InGaSe2, Zn substituting for In in a sheet, 1 in 8; PBEsol+D3 (remark: doubtful: it includes the strain energy of another functional's geometry); substitutional energy 1.0 eV
Al₆P₂AsSb₃ (Pmm2, #25), Cd_Al center (site 5 of 6), 1 in 24; r2SCAN+D3(BJ) (remark: doubtful: it includes the strain energy of another functional's geometry); substitutional energy 0.9 eV
alpha-AlF₃, Ga_Al center, 1 in 8; LDA (remark: doubtful: it includes the strain energy of another functional's geometry); substitutional energy 4.1 eV
gamma-CuBr, Mn_Cu center, 1 in 16; PET-OMat-S (machine-learned potential); substitutional energy 0.5 eV
trigonal GeSb₄Te₇, Bi_Sb center (site 2 of 2), 1 in 16; optB86b-vdW (remark: doubtful: it includes the strain energy of another functional's geometry); substitutional energy -0.2 eV
SnGe3Si2N8 (R3m), Al substituting for Si (6-fold site), 1 in 4; PET-OMat-S+D3(BJ) (machine-learned potential); substitutional energy 0.7 eV
Ta₂NbN₃ (Amm2, #38), O_N center (next to 4 Nb and 2 Ta), 1 in 15; GGA-PBEsol; substitutional energy -0.7 eV
ordered HfS₀.₅Se₁.₅ (P3̄m1, #164), P_S center, 1 in 6; r2SCAN+D3(BJ); substitutional energy 2.8 eV
ordered Si₀.₅Ge₀.₅ (P3m1, #156), P_Ge center, 1 in 18; GGA-PBE (remark: doubtful: it includes the strain energy of another functional's geometry); substitutional energy 0.3 eV
IrCo₂NiSi₄ (Pm, #6), Cu_Co center (site 1 of 2), 1 in 8; r²SCAN (remark: doubtful: it includes the strain energy of another functional's geometry); substitutional energy 0.9 eV
ordered ZrGe₀.₅Si₀.₅O₄ (I4̄, #82), Y_Zr center (site 1 of 2), 1 in 4; MACE-MPA-0 (machine-learned potential); substitutional energy 1.5 eV
Ga3Al3AsSb5 (P1), Se substituting for Sb (site 3 of 5), 1 in 10; PET-MAD-S 1.6+D3(BJ) (machine-learned potential); substitutional energy -0.7 eV